Computed values

β-gallia (C2/m, No. 12), interstitial C (C<sub>i</sub>), charge +1, spin 1/2, about C1 symmetry, nucleus: Ga with 6 O at 1.91 to 2.10 Å, 2.76 Å from the atom with the most spin by HSE06 (remark: this charge is never the stable one; the isotropic part lacks core polarization) → ⁶⁹Ga principal hyperfine coupling constant (smallest in magnitude) 80.1 MHz, ⁶⁹Ga A-tensor eigenvalue of intermediate magnitude 81.2 MHz, gallium-69 hyperfine parameter along the principal axis of strongest coupling 87.2 MHz
gallium mononitride, substitutional Fe impurity at the Ga site adjacent to a substitutional Zn impurity at the Ga site (FeGa–ZnGa), charge 0, spin 2, about C1 symmetry, nucleus: Ga with 4 N at 1.94 to 1.98 Å, 3.2 Å from the atom with the most spin by HSE06 (remark: the isotropic part lacks core polarization) → ⁶⁹Ga principal hyperfine coupling constant (smallest in magnitude) 10.9 MHz, ⁶⁹Ga A-tensor eigenvalue of intermediate magnitude 11.5 MHz, gallium-69 hyperfine parameter along the principal axis of strongest coupling 15.5 MHz
gallium monoarsenide, antisite Ga on the As sublattice adjacent to a substitutional N impurity at the As site (GaAs–NAs), charge +1, spin 1/2, about C1 symmetry, nucleus: Ga with 3 As at 2.43 to 2.45 Å and 1 Ga at 2.56 Å, 2.56 Å from the atom with the most spin by HSE06 (remark: the isotropic part lacks core polarization) → ⁶⁹Ga principal hyperfine coupling constant (smallest in magnitude) 152 MHz, ⁶⁹Ga A-tensor eigenvalue of intermediate magnitude 153 MHz, gallium-69 hyperfine parameter along the principal axis of strongest coupling 348 MHz